Computed values

- TaCo3 (Pm-3m, No. 221), same cell size and shape as FeCo3: PBE density of states within about 0.2 eV of the Fermi level 0.789 states/eV per atom, mean Fermi velocity 3.001 10⁵ m/s, largest spin moment on one atom 0.000 μB